Calculated properties

Crystal  Case  Functional  Remark  Mean F-Ta ICOHP (added F bonded to 2 Ta, with at least one of those over 0.6 Å above it) [eV]  Mean F-Ta bond order ICOBI (added F bonded to 2 Ta, with at least one of those over 0.6 Å above it)
cubic TaN(100), initially unterminated, after 5.2 N/nm² were exchanged for 3 F each  surface area of 0.77 nm² per cell  r²SCAN+rVV10  a rebuilt layer, which a real surface needn't reach; from a provisional projection; r2SCAN+rVV10's magnetism here may be an artefact; the slab may be too thin; the starting surface has a lower form  -3.86  0.36